B-type pentoxide-type niobium pentoxide (111) covered by nickel(001) was studied in r2SCAN+rVV10 with HSE06 band edges, where its Schottky barrier height for electrons equals 0.50 eV.